DFT results

According to r2SCAN+D4, trigonal Ga2TeSe (P-3m1) has a volume of 27.7 Å³/atom.
According to DFT (r2SCAN), rhombohedral ScInO3 (scandium indium oxide) (R32) (-1% biaxial strain in the (0001) plane) has a lattice constant a of 5.369 Å, a lattice constant c of 14.68 Å, a density of 5.651 g/cm³, a mean distance to the nearest neighbour of 2.093 Å, a shortest distance from O to its first shell of neighbours of 2.071 Å and a longest distance from O to its first shell of neighbours of 2.264 Å.
At the PET-OMAD-S (machine-learned potential) level, triclinic Te2Se7 (P1) (at 1 GPa) shows a volume of 24.8 Å³/atom.
According to MACE-MPA-0 (machine-learned potential), hexagonal Ti3Co3Ge2Si (P-6) has a bulk modulus of 181 GPa.
According to DFT (r2SCAN), monoclinic Ta5TiC6 (tantalum titanium carbide) (C2/m) (-3% biaxial strain in the (001) plane) has a density of states within about 0.4 eV of the Fermi level of 0.294 states/eV per atom, an energy relative to the unstrained cell of 43.22 meV/atom and a mean in-plane stress, positive in tension of -21.66 GPa.
At the DFT (r2SCAN) level, rhombohedral Li2VTaO6 (lithium vanadium tantalum oxide) (R3) shows a computed smallest direct gap of 3.077 eV.
At the DFT (PBEsol) level, MgZn2O3 (P3m1) (-1% uniaxial strain along [1-100]) shows a hole mass (harmonic mean over directions) of 0.797 m_e, an energy relative to the unstrained cell of 0.483 meV/atom and a uniaxial stress, positive in tension of -1.209 GPa.
At the DFT (PBEsol) level, orthorhombic InAlAsP (Pmm2) (-3% biaxial strain in the (001) plane) shows a hole mass (harmonic mean over directions) of 0.184 m_e, an energy relative to the unstrained cell of 14.49 meV/atom and a mean in-plane stress, positive in tension of -3.242 GPa.